| formula | symmetry | functional | remark | Ga2PN–Al2PN mixing energy (P4/mmm endmembers as reference) [meV/atom] |
|---|---|---|---|---|
| Al3GaP2N2 | I4/mmm | RPA@r2SCAN | doubtful: the cell and its end members may not have kept one structure | 1.490 |
| AlGaPN | I-4m2, no. 119 | r2SCAN | doubtful: the cell and its end members may not have kept one structure | 13.19 |